Computed values

When an isolated slab with 5 metal-atom layers built from bulk ferroelectric Pca21 Hf0.5Zr0.5O2 in the (111) orientation (unpassivated surfaces, +3% equibiaxial strain, polar direction c, Hf and Zr ordered in alternate layers) is calculated with r2SCAN+rVV10 (remark: this method missed its lab check), the cation layer 1–2 spacing change vs. bulk (layer 1 at the positive polar face) is -2.1 %, the cation layer 2–3 spacing change vs. bulk (layer 1 at the positive polar face) is -0.1 %, the cation layer 3–4 spacing change vs. bulk (layer 1 at the positive polar face) is -0.9 % and the cation layer 4–5 spacing change vs. bulk (layer 1 at the positive polar face) is -1.9 %. We ran r2SCAN+rVV10 on an unsupported (100) nanosheet comprising 6 cationic layers of antipolar Pbca-ZrO2 (+3% biaxially strained bare slab, indexed to a 10.1 × 5.3 × 5.1 Å cell) (remark: this method missed its lab check; it may have no barrier to the lower form; only metastable) and found that its interlayer relaxation between cation layers 1 and 2 relative to the bulk (numbered from the surface, averaged over both faces) is -2.3 %, its interlayer relaxation between cation layers 2 and 3 relative to the bulk (numbered from the surface, averaged over both faces) is 0.1 % and its interlayer relaxation between cation layers 3 and 4 relative to the bulk (numbered from the surface, averaged over both faces) is -0.3 %. We ran r2SCAN+rVV10 on an unsupported (010) nanosheet comprising 6 cationic layers of antipolar Pbca-HfO2 (-1.5% biaxially strained bare slab, indexed to a 10.0 × 5.2 × 5.0 Å cell) (remark: this method missed its lab check) and found that its interlayer relaxation between cation layers 1 and 2 relative to the bulk (numbered from the surface, averaged over both faces) is -1.8 %, its interlayer relaxation between cation layers 2 and 3 relative to the bulk (numbered from the surface, averaged over both faces) is 0.6 % and its interlayer relaxation between cation layers 3 and 4 relative to the bulk (numbered from the surface, averaged over both faces) is -0.2 %.